DFT results

Randomly distributed substitutional Sn on Si sites in nickel monosilicide (NiSi) (#62) (3.1 defects per 100 lattice sites, i.e. 6% of the Si sublattice) was studied in PBEsol, where its rms displacement u_rms of atoms from their lattice sites equals 0.08 angstrom and its maximum principal strain relative to the perfect crystal at equal volume, in any cell, ±2 percentage points equals 0.9 %.